First-principles data

[HISS] 4H-carborundum, P(C)-P(Si) complex, at the h site of C and the k site of Si, spin moment 1 μB in charge state +1 and 0 μB in charge state 0 (remark: one charge is never the lowest (negative U); from an extrapolated curve; such barriers missed their lab check, and real ones can be far lower): height of the crossing point above the initial-state minimum in the configuration coordinate diagram, electron capture at q = +1 = 0.01 eV, classical hole capture barrier at charge 0 from the configuration coordinate diagram = 1.46 eV
[DD-r²SCAN] monoclinic gallium sesquioxide, N(O)-V(Ga) complex, Ga site: 4-fold O coordination, mean distance 1.84 Å, O site: 3-fold Ga coordination, mean distance 1.87 Å, net moment 0 μB (q = +2) and 1 μB (q = +1) (remark: one charge is never the lowest (negative U); the same atoms are lower as another defect; it has rearranged away from the named sites; the host also self-traps holes; such barriers missed their lab check, and real ones can be far lower): classical hole capture barrier at charge +1 from the configuration coordinate diagram = 0.36 eV, Marcus barrier for valence-band hole capture by the +1 charge state = 0.30 eV
[DD-r²SCAN] elemental silicon-I, Bi(Si)-Si(i) complex, total magnetic moment 0 μB for q = +1 and 1 μB for q = 0, metastable configuration at q = 0 (remark: from an extrapolated curve; such barriers missed their lab check, and real ones can be far lower): height of the crossing point above the initial-state minimum in the configuration coordinate diagram, electron capture at q = +1 = 0.13 eV
[DFT-r2SCAN] cubic Y2O3 (Ia-3), Co on Y's site, on the Y site with 6 O neighbours at a mean 2.28 Å, net spin 4 μB at charge 0 and 3 μB at charge -1 (remark: the carrier changes its orbital on the way; a real capture probably passes through an excited state; the host also self-traps holes; from an extrapolated curve; such barriers missed their lab check, and real ones can be far lower): classical hole capture barrier at charge -1 from the configuration coordinate diagram = 0.17 eV
[DD-r²SCAN] hafnium zirconate (HfZrO4) (Pc), N(i) center, total magnetic moment 0 μB for q = +5 and 1 μB for q = +4, metastable configuration at q = +4 (remark: one charge is never the lowest (negative U); an unsure charge correction; the carrier changes its orbital on the way; one vibration describes it poorly; a lower structure may be missing; the host also self-traps holes; such barriers missed their lab check, and real ones can be far lower): classical hole capture barrier at charge +4 from the configuration coordinate diagram = 0.15 eV
[DD-r²SCAN] monoclinic HfO2 (P21/c), Sn on Hf's site next to interstitial H, net spin 0 μB at charge -1 and 1 μB at charge -2, in a metastable form at charge -2 (remark: one charge is never the lowest (negative U); the pair isn't bound at some charges; from an extrapolated curve; such barriers missed their lab check, and real ones can be far lower): height of the crossing point above the initial-state minimum in the configuration coordinate diagram, electron capture at q = -1 = 0.03 eV, activation barrier for capture of an electron at charge -1, Marcus model = 0.05 eV
[DFT-r2SCAN] alpha-aluminum(III) oxide, Ga(Al)-H(i) complex, total magnetic moment 1 μB for q = -2 and 0 μB for q = -3, metastable configuration at q = -3 (remark: the pair isn't bound at some charges; one charge would lose its carrier to a band; such barriers missed their lab check, and real ones can be far lower): height of the crossing point above the initial-state minimum in the configuration coordinate diagram, electron capture at q = -2 = 0.42 eV
[HISS] wurtzite gallium mononitride (P63mc), Be(Ga)-V(Ga) complex, total magnetic moment 2 μB for q = -2 and 1 μB for q = -3 (remark: the pair isn't bound at some charges; from an extrapolated curve; such barriers missed their lab check, and real ones can be far lower): classical hole capture barrier at charge -3 from the configuration coordinate diagram = 1.49 eV
[HISS] rutile (titanium(IV) oxide), Co(Ti) center, total magnetic moment 3 μB for q = +2 and 2 μB for q = +1 (remark: the same atoms are lower as another defect; one charge is never the lowest (negative U); depends on the cell's size; the host also self-traps holes; from an extrapolated curve; such barriers missed their lab check, and real ones can be far lower): classical hole capture barrier at charge +1 from the configuration coordinate diagram = 0.03 eV, Marcus barrier for valence-band hole capture by the +1 charge state = 0.02 eV
[DFT-HSE06] wurtzite AlN (P63mc), Ca on Al's site next to a vacancy of Al, net spin 2 μB at charge +2 and 1 μB at charge +1 (remark: the same atoms are lower as another defect; such barriers missed their lab check, and real ones can be far lower): classical hole capture barrier at charge +1 from the configuration coordinate diagram = 0.00 eV, Marcus barrier for valence-band hole capture by the +1 charge state = 0.00 eV
[DFT-HSE06] beta-trisilicon tetranitride (P63/m), H(i)-H(i) complex, total magnetic moment 0 μB for q = +2 and 1 μB for q = +1 (remark: one charge is never the lowest (negative U); the pair isn't bound at some charges; one vibration describes it poorly; from an extrapolated curve; such barriers missed their lab check, and real ones can be far lower): height of the crossing point above the initial-state minimum in the configuration coordinate diagram, electron capture at q = +2 = 0.01 eV
[DFT-r2SCAN] zinc-blende gallium monophosphide, Ag(Ga) center, total magnetic moment 3 μB for q = +1 and 2 μB for q = 0 (remark: the spin is unsure; a lower electronic state was found; one charge would lose its carrier to a band; such barriers missed their lab check, and real ones can be far lower): classical hole capture barrier at charge 0 from the configuration coordinate diagram = 0.09 eV, Marcus barrier for valence-band hole capture by the 0 charge state = 0.09 eV